Computed values

Ia-3 Sc2O3(100) on Pnna GeAsSe(001) / r2SCAN+rVV10 / work of separation: 0.720 J/m² / minimum interfacial distance: 1.79 Å / interfacial dipole: -0.649 eV
F-43m HfPdSn(100) on Pca21 PtGeSe(010) / r2SCAN+rVV10 with HSE06 band edges / valence band discontinuity ΔE_v (positive if higher in HfPdSn): 0.431 eV / conduction band discontinuity ΔE_c (positive if higher in HfPdSn): 0.114 eV
tetragonal ZnIn2SnP4 [I-42m, #121] / HSE06 / computed bandgap: 1.5 eV
Gd/GaP (001) interface / r2SCAN / interfacial energy: -2.84 J/m²